Simulation summary

CHO [P-1] / r2SCAN+rVV10 shifted to the HSE06 gap / refractive index at 589 nm in a direction 46° from the b axis: 1.55 / refractive index n at 28° from [100] (λ = 589 nm): 1.80 / refractive index (589 nm, 10° from c): 1.91
BaPb5S6 [C2/m] / r2SCAN+rVV10 shifted to the HSE06 gap / refractive index n at 38° from [100] (λ = 589 nm): 3.97 / real part of the refractive index for E ∥ b at 589 nm: 4.00 / refractive index (589 nm, 19° from c): 4.11